Computed values

DFT (r2SCAN) gives ZnTiN2 (I-42d) a largest Pockels coefficient of 6.12 pm/V, a largest n3r of 122 pm/V and a largest n3r over the permittivity along the field of 8.41 pm/V.
r2SCAN and r2SCAN+rVV10 predicts that MoSSe (P-6m2) has a largest Pockels coefficient of 0.18 pm/V, a largest n3r of 11.2 pm/V and a largest n3r over the permittivity along the field of 0.72 pm/V.
DFT (r2SCAN) predicts that Bi6O16TiV2 (C2) has a largest Pockels coefficient of 6.89 pm/V, a largest n3r of 88.9 pm/V and a largest n3r over the permittivity along the field of 1.95 pm/V.